First-principles data

Q: What does Stillinger-Weber (force field) give for trigonal Cd2SeTe2Zn (P3m1)?
A: The G_VRH is 24.06 GPa, the VRH Young's modulus is 62.28 GPa, the C11 is 83.47 GPa, the C12 is 33.92 GPa, the C13 is 32.18 GPa and the C33 is 90.48 GPa.

Q: What does rev-vdW-DF2 give for HfSnS4 (P-3m1) (+0.5% biaxial strain in the (0001) plane)?
A: The E_strained − E_unstrained is 0.523 meV per atom and the mean in-plane normal stress in the tension-positive convention is 0.760 GPa.